Calculations on a Mn atom occupying a Sn lattice site in cassiterite (tin dioxide) (minimum-energy configuration at every charge state) with DD-r2SCAN (remark: the supercell may bias an open shell's anisotropy; not checked against measurements) yield a lowest principal value of the force dipole tensor at defect charge q = -1, Fermi level at the top of the valence band (positive when it dilates the crystal) of -7.5 eV, an intermediate principal value of the elastic dipole tensor (positive = expansive) for charge state -1, Fermi level at the VBM of -3.9 eV and a most positive principal value of the elastic dipole tensor for charge state -1, Fermi level pinned at the VBM (positive for an expansive defect) of -0.1 eV.

Calculations on Mo(CH₂CHCHCH₂)(CH₂CHCHCH)* → Mo(CH₂CHCHCH₂)* + CH₂CHCHCH* on Mo(110) with r2SCAN+rVV10//rev-vdW-DF2 (remark: this method puts whole depositions too far uphill) yield a reaction energy relative to isolated adsorbed species, without coadsorbate interactions of -0.17 eV.

Calculations on a 4-layer WS₂ slab with the stacking sequence AbA BcB CbC AcA (stacking listed bottom to top, anions in uppercase) with DFT-LDA (remark: not checked against measurements; the LDA lacks long-range dispersion) yield an interlayer adhesion energy per interface of 12.30 meV/Å^2.

Calculations on bis(cyclopentadienyl)cobalt adsorbed on a full inhibitor layer of (dimethylamino)trimethylsilane (bound by SiMe3(NMe2) + H* → SiC3H9* + C2H7N; 0.7 per nm²) on methylated amorphous SiO2 (a model of SiOCH), with 2.8 Si-CH3 and 1.4 OH per nm² (1.45 nm² cell) with transition-state theory on r2SCAN+rVV10 (remark: not checked against measurements; one patch of a glass that a learned potential made; the slab may have a lower form; with estimated vibrations) yield an activation energy for molecular desorption from the Arrhenius equation at 250 °C of 0.48 eV, a log10 of the prefactor of molecular desorption in s⁻¹ at 250 °C of 16.2, a log10 k_des (k_des in s⁻¹) for desorption of the intact molecule at 150 °C of 10.4, a log10 k_des (k_des in s⁻¹) for desorption of the intact molecule at 250 °C of 11.5 and a log10 k_des (k_des in s⁻¹) for desorption of the intact molecule at 350 °C of 12.3.

Calculations on wurtzite Al0.75Sc0.25N with Si on 6.25% of the cation sites and compensating vacancies on 2.08% of the cation sites (stress-free, one quasi-random Al32Sc12Si3N48 cell) with DFT (PBEsol) (remark: the same calculation in r2SCAN+rVV10 missed its lab check) yield a thickness coupling coefficient kt² of 18.1 %.

Calculations on HF on amorphous Ta₂O₅ with 4.7 OH/nm² (adsorbed without dissociation, 0.79/nm²) with r2SCAN+rVV10 (remark: one small patch, and a learned potential made the glass; the surface is metastable, as it has a lower form) yield a deformation energy of the surface of 0.27 eV, an energy cost of distorting the adsorbate from its free geometry to its adsorbed geometry of 0.18 eV, an adsorbate-slab interaction energy, excluding deformation energies of -1.36 eV, a nonlocal correlation contribution to the adsorption energy (dispersion) of -0.07 eV, a ZPE change on adsorption of 0.06 eV and a maximum adsorbate vibrational wavenumber (harmonic approximation) of 2431 cm-1.

Calculations on a Ge self-interstitial in zinc-blende Si₀.₅Ge₀.₅ [F-43m, No. 216] (an ordered alloy, charge +1, spin 1/2, about Cs symmetry, nucleus: Ge with 4 Ge at 2.44 to 2.60 Å and 1 Si at 2.47 Å, part of the defect, 2.47 Å from the atom with the most spin) with DD-PBE0 on HSE06 geometries (remark: this charge is never the stable one) yield an atomic spin population (Voronoi partitioning) of 0.040 electrons.

With ωB97M-V without VV10//ωB97X-D3(BJ), we obtain for gaseous AlCl2(StBu) (name: (tert-butanethiolato)dichloroaluminium) a total dipole moment of 2.82 D.

Calculations on the C interstitial in diamond-cubic germanium [Fd-3m, No. 227] (defect charge +1, spin magnetic moment 1 μB) with PBEsol (partly with r2SCAN force constants) + T-matrix (remark: not checked against measurements; leaves out scattering by the defect's spin or reorientation; rough, as its electronic state depends on the k-points; the host's gap nearly or wholly closes in this functional; the force constants are rough; sensitive to a small gap between the defect's levels) yield a frequency of resonant phonon scattering of 1.5 THz.

Calculations on Cl-atom loss on electron ionization of gaseous CuCl(OH₂) (products: Cu(OH₂)⁺ + Cl + 2 e⁻) with CCSD(T)//ωB97X-D3(BJ) (remark: not checked against measurements) yield a thermochemical onset at 0 K of 10.96 eV.

Calculations on one H2O molecule in Si₃₂P₄O₇₄ model of phosphosilicate glass with one phosphorus atom per eight silicon atoms (single-cell bottleneck in a ring containing 9 silicon, 2 phosphorus and 11 oxygen atoms, center-to-nearest-atom distance 1.54 Å in the pristine glass, closest approach 1.61 Å between H and O) with r2SCAN+rVV10 (remark: not checked against measurements; the glass is a bond-switching model) yield an activation energy for permeation, from the gas phase to the top of the easiest path through the glass of 0.19 eV, an Ea for diffusion (highest transition state on the easiest route through the glass vs. the most stable site) of 0.80 eV and a ZPE correction to the permeation barrier of 0.11 eV.

Calculations on the cleavage of gaseous (LiCl)2 into the monomer anion LiCl⁻ and a neutral LiCl monomer upon electron capture with ωB97M-V//ωB97X-D3(BJ) (remark: not checked against measurements) yield a thermochemical onset at 0 K of 1.70 eV.